o-HfO2 (Pca21), (Al_{Hf}–Si_{Hf}) defect complex, charge 0, spin 1/2, about C1 symmetry, nucleus: Hf with 7 O at 2.05 to 2.41 Å, 2.41 Å from the atom with the most spin by HSE06 (remark: a lower, rearranged state exists; the electron may be partly the host's own) → net spin on the atom (in its Voronoi cell) -0.006 electrons, net d spin on the atom (in its PAW sphere) -0.004 electrons
4H-SiC, (Ga_{Si}–Ga_{Si}) defect complex, 4H polytype, charge -1, spin 1/2, on the hexagonal site of Si and the hexagonal site of Si, about Cs symmetry, nucleus: Si with 4 C at 1.82 to 1.90 Å, 1.82 Å from the atom with the most spin by r2SCAN on HSE06 geometries → net spin on the atom (in its Voronoi cell) 0.001 electrons
Ga1 N1, (Cd_{Ga}–Mn_{Ga}) defect complex, charge -1, spin 2, about Cs symmetry, nucleus: Ga with 4 N at 1.95 Å, 3.18 Å from the atom with the most spin, mean of 2 alike by r2SCAN on HSE06 geometries → net spin on the atom (in its Voronoi cell) 0.005 electrons
tetragonal rutile SnO2, Zn_{Sn} defect, charge -1, spin 1/2, about Cs symmetry, nucleus: Sn with 6 O at 2.00 to 2.13 Å, 2.13 Å from the atom with the most spin by PBEsol on HSE06 geometries → net spin on the atom (in its Voronoi cell) -0.005 electrons
cubic diamond (C), (Be_{C}–O_{C}) defect complex, charge -1, spin 1/2, about Cs symmetry, nucleus: C with 4 C at 1.49 to 1.55 Å, 1.49 Å from the atom with the most spin by r2SCAN on HSE06 geometries → net spin on the atom (in its Voronoi cell) -0.009 electrons
Ge, Mn_{i} defect, at the measured lattice, charge +1, spin 2, about C3v symmetry, nucleus: Ge with 4 Ge at 2.45 to 2.53 Å and 1 Mn at 2.46 Å, 2.46 Å from the atom with the most spin by DD-PBE0 on HSE06 geometries → net spin on the atom (in its Voronoi cell) 0.020 electrons
zinc-blende GaP (F-43m), N on P's site next to a vacancy of Ga, charge -2, spin 1/2, about C1 symmetry, nucleus: Ga with 4 P at 2.34 to 2.38 Å, 2.34 Å from the atom with the most spin by DD-PBE0 on HSE06 geometries → net spin on the atom (in its Voronoi cell) 0.007 electrons
alpha-quartz SiO2, (Mg_{Si}–Na_{i}) defect complex, charge 0, spin 1/2, about C1 symmetry, nucleus: Si with 4 O at 1.60 to 1.64 Å, 1.64 Å from the atom with the most spin by PBEsol on HSE06 geometries → net spin on the atom (in its Voronoi cell) 0.002 electrons